Crystal; Case; Functional; Remark; ΔBE(In 3d) relative to the In mean in the defect-free film [eV]
amorphous In-Ga-Zn-O (In:Ga:Zn = 2:3:1); "In atom (neighbours O at 2.07, 2.08, 2.23, 2.23, 2.29 and 2.32 Å; nearest metal Ga at 3.00 Å; 2.61 Å from the defect) at interstitial H (charge +1; as a hydroxyl; nearest metals Ga at 2.5 Å, In at 2.6 Å, In at 2.6 Å, In at 2.8 Å and Zn at 3.2 Å)"; LAK ΔSCF on r²SCAN geometries; "not checked against measurements; a learned potential made the glass; includes a lasting rearrangement of the glass; without the cell's charged background, about 0.2 eV higher per unit of positive charge"; 0.12